{"formula": "triclinic V₄O₇", "sg": "P1̄, triclinic", "xc": "r2SCAN+U", "ρ [g cm⁻³]": 4.69, "decomposition energy (negative if stable) [meV per atom]": -1}